Computed values

compound	space group	functional	result
Ag3V4S8 (silver vanadium sulfide)	Cm, no. 8	r²SCAN	single-crystal elastic constant C11 130 GPa; single-crystal elastic constant C12 42.0 GPa; single-crystal elastic constant C13 45.4 GPa; single-crystal elastic constant C22 128 GPa; single-crystal elastic constant C23 43.6 GPa; single-crystal elastic constant C33 129 GPa
Ca-In-Sn compound CaInSn	P63/mmc, no. 194	r²SCAN	average Ca Bader charge 1.37 e; average In Bader charge -0.41 e; average Sn Bader charge -0.97 e
Dy-Rh-Zn compound DyRhZn	Pnma, no. 62	r²SCAN	PDOS(E_F) of dysprosium 5d orbitals per eV per atom of Dy 0.54; PDOS(E_F) of rhodium 4d orbitals per eV per atom of Rh 0.29; PDOS(E_F) of zinc 3d orbitals per eV per atom of Zn 0.008
Hf-Au-Zn compound Hf2AuZn2	P4/mbm, no. 127	r²SCAN	mean ε2 over 800–2500 nm (interband only, no Drude term) 26